Calculated properties

Q: What does r2SCAN+U give for a (001)-oriented surface of tetragonal manganese titanium oxide (MnTi2O4) (No. 88) (terminated by 2 O over 2 Ti, from the bulk band edges)?
A: The electron affinity is 3.09 eV.

Q: What does r2SCAN+rVV10 give for the (110) surface of Sn2OF2 (C2/m) (ending in F over Sn, from the bulk band edges)?
A: The electron affinity is 2.81 eV.

Task: estimate the r2SCAN result for a (001)-oriented surface of monoclinic lead titanium oxide (PbTi3O7) (No. 11) (terminated by O over O and Ti, from the bulk band edges).
Answer: electron affinity 2.96 eV

Q: What does HSE06 give for a (110)-oriented surface of monoclinic magnesium manganese oxide (MgMn2O4) (No. 8) (terminated by a half-occupied layer of Mn over Mn and 4 O, from the bulk band edges)?
A: The electron affinity is 2.03 eV.

Task: estimate the r2SCAN+rVV10 result for a (111)-oriented surface of cubic lead selenide (PbSe2) (No. 205) (terminated by a half-occupied layer of Pb over Se, from the bulk band edges).
Answer: electron affinity 3.03 eV

Q: What does r2SCAN+rVV10 give for a (010)-oriented surface of orthorhombic rubidium silver uranium sulfide (RbAgUS3) (No. 63) (terminated by Rb over 2 S, from the bulk band edges)?
A: The electron affinity is 2.24 eV.

Task: estimate the HSE06 result for a (110)-oriented monoclinic Cs2Ge2Se5 surface (No. 15) (terminated by Cs over Se and 2 Se, from the bulk band edges).
Answer: electron affinity 2.06 eV

Q: What does r2SCAN give for a (010)-oriented double perovskite NaCa2IO6 surface (terminated by O over O, from the bulk band edges)?
A: The electron affinity is 3.34 eV.

Task: estimate the HSE06 result for a (100)-oriented tetragonal ZrGeO4 surface (No. 141) (terminated by O over ZrGeO2, from the bulk band edges).
Answer: electron affinity 2.64 eV

Task: estimate the HSE06 result for the (010) surface of Ag2RhF5 (Cmcm) (ending in 2 F over 2 Ag, from the bulk band edges).
Answer: electron affinity 5.61 eV

Q: What does r2SCAN give for a (001)-oriented scheelite SrWO4 surface (No. 88) (terminated by 2 O over SrW, from the bulk band edges)?
A: The electron affinity is 2.63 eV.

Task: estimate the r2SCAN result for the (010) surface of AlSiP3 (Pnma) (ending in half a plane of P over Al, from the bulk band edges).
Answer: electron affinity 4.59 eV